Calculated properties

| Formula | System | Functional | Remark | Result |
|---|---|---|---|---|
| amorphous In-Ga oxide (In:Ga = 3:1) | In atom (bonded to 6 O; 3.63 Å from the defect) at interstitial H (charge -1; as H on metal; nearest metals In at 1.7 Å, In at 2.1 Å, In at 2.9 Å, Ga at 3.0 Å and In at 3.6 Å) | HSE06 on r²SCAN geometries | such values missed their lab check, which had only other elements; a learned potential made the glass; usually not the lowest form at this charge; includes a lasting rearrangement of the glass | ¹¹⁵In quadrupolar coupling constant C_Q 166 MHz |
| amorphous In-Ga-Zn oxide (In:Ga:Zn = 2:1:1) | In atom (with a share of the trapped electrons; neighbours O at 2.13, 2.19, 2.20, 2.27 and 2.37 Å; nearest metal In at 2.87 Å; 1.84 Å from the defect) at an O vacancy with one H 2.6 Å away (charge -1; as H on metal; the missing O was bonded to 3 In; the metals nearest to the vacant site are In at 1.7 Å, In at 1.8 Å, In at 2.3 Å, In at 3.1 Å and Ga at 3.4 Å) | r2SCAN | such values missed their lab check, which had only other elements; a learned potential made the glass; it may ionize in a larger cell; metals trap two of the electrons, and in HSE06 such forms are almost never as stable as charge +1 | ¹¹⁵In quadrupolar coupling constant C_Q -231 MHz; asymmetry parameter η of the electric field gradient tensor 0.73 |